DFT results

When antimony at a substitutional site paired with platinum at a substitutional site (Sb<sub>Si</sub>–Pt<sub>Si</sub>) in Si (charge -1, atom: Sb with 3 Si at 2.53 to 2.54 Å and 1 Pt at 2.55 Å, part of the defect) is calculated with PBEsol ΔSCF on r2SCAN geometries (remark: such values missed their lab check, which had only other elements; the ground state's spin is unsure; one k-point can split like atoms by about 0.3 eV), the Sb 3d XPS chemical shift vs. Sb on the Si site (q = +1) is -1.16 eV.